Simulation summary

Formula; Space group; System; Functional; Result; experiment
Si₃CGe₂; #8; B_Si center (site 2 of 6), 1 in 18; PBE; "lattice parameter along the a axis 15.85 Å; b lattice parameter 3.565 Å; lattice parameter c 7.325 Å; d_avg (doped site to nearest atom) 1.673 Å; relative change in volume per atom -2.721 %"; -
ordered InSe₀.₅Te₀.₅; -; sheet; PBE; "lattice parameter along the a axis 4.219 Å; mean NN distance 2.771 Å; height difference Δz between the highest and lowest atoms 5.472 Å; average nearest-neighbor distance around Te (CN = 3) 2.840 Å"; -
LaNbO₄; #88; -; r2SCAN; "lattice parameter along the a axis 5.403 Å; lattice parameter c 11.61 Å"; -
ordered Si₁.₅Ge₁.₅N₄; #6; -; PBE; "lattice parameter along the a axis 7.871 Å; b lattice parameter 3.017 Å; lattice parameter c 7.902 Å"; -
2H-InAs; -; O_As center, under -2% of biaxial strain in the (0001) plane, 1 in 18; PBEsol; "lattice parameter along the a axis 4.213 Å; lattice parameter c 7.042 Å; avg. dopant–NN distance (4 neighbors) 2.294 Å; relative change in volume per atom -1.553 %"; -
HfFeGe; #157; -; PBEsol; "lattice parameter along the a axis 6.445 Å; lattice parameter c 3.678 Å"; -
Ba2HfZrO6; P4/mmm; N substituting for O (next to 2 Hf), 1 in 18; PBEsol; "lattice parameter along the a axis 4.188 Å; lattice parameter c 8.340 Å; avg. dopant–NN distance (2 neighbors) 2.137 Å; relative change in volume per atom 0.679 %"; -
RuCuAl; #216; Sn_Al center, 1 in 8; r2SCAN; "lattice parameter along the a axis 5.663 Å; avg. dopant–NN distance (4 neighbors) 2.511 Å; relative change in volume per atom 1.808 %"; -
Mg₂CdZnO₄; #6; Cu_Zn center, 1 in 4; PBE; "lattice parameter along the a axis 5.407 Å; b lattice parameter 3.379 Å; lattice parameter c 5.836 Å; avg. dopant–NN distance (4 neighbors) 2.006 Å; relative change in volume per atom -0.264 %"; -
TiVGe₄; #22; -; r2SCAN; "lattice parameter along the a axis 4.925 Å; b lattice parameter 8.507 Å; lattice parameter c 8.659 Å; density 7.128 g cm⁻³; mean NN distance 2.588 Å; smallest interatomic separation 2.586 Å"; -
RuAl; P213; -; LDA; "lattice parameter along the a axis 4.754 Å; density 7.916 g cm⁻³; mean NN distance 2.432 Å; smallest interatomic separation 2.432 Å"; RuAl (B2, Pm-3m): density = 7.95 g/cm³
Zn₆SSe₅; #1; -; PBEsol; "lattice parameter along the a axis 3.948 Å; b lattice parameter 6.483 Å; lattice parameter c 10.44 Å"; -
Mn₃SnN; #166; P_N center, 1 in 6; PBE; "lattice parameter along the a axis 5.590 Å; lattice parameter c 7.320 Å; avg. dopant–NN distance (6 neighbors) 2.244 Å; relative change in volume per atom 4.830 %"; -
In₂CS; #156; -; PBEsol; "lattice parameter along the a axis 3.790 Å; lattice parameter c 6.619 Å"; -
Ag₃AuS₂; #155; -; LDA; "lattice parameter along the a axis 7.419 Å; lattice parameter c 8.240 Å; density 7.416 g cm⁻³; mean NN distance 2.319 Å; smallest interatomic separation 2.278 Å"; Ag3AuS2 (uytenbogaardtite, R-3c): density = 8.3 g/cm³
TiSiC₂; #156; Bi_Si center (site 1 of 3), 16.7% Bi; PBEsol; "lattice parameter along the a axis 3.231 Å; lattice parameter c 16.39 Å; avg. dopant–NN distance (4 neighbors) 2.343 Å; relative change in volume per atom 6.451 %"; -